First-principles data

At the rVV10 level, a sheet of W2MoS6 (space group Cm) (3 layers) (remark: doubtful) shows a VBM depth below vacuum of 5.44 eV.